{"formula": "SiGe", "sg": "R-3m", "case": "(11-20) surface, 5.9 Å film, hydrogen-capped", "xc": "PBE", "surface energy referenced to the bulk and molecular H2 [J/m2]": 0.230}
{"formula": "diamond-cubic Ge", "case": "(001) surface plane, H-terminated 18.7 Å slab", "xc": "PBE", "surface energy referenced to the bulk and molecular H2 [J/m2]": 0.576}
{"formula": "4H-SiC", "sg": "P63mc", "case": "(10-10) surface, 5.4 Å film, hydrogen-capped", "xc": "PET-OMAD-S+D3(BJ) (machine-learned potential)", "surface energy referenced to the bulk and molecular H2 [J/m2]": 0.324}
{"formula": "diamond cubic Si", "sg": "#227", "case": "(001) surface plane, H-terminated 13.6 Å slab", "xc": "MACE-MPA-0 (machine-learned potential)", "surface energy referenced to the bulk and molecular H2 [J/m2]": 0.525}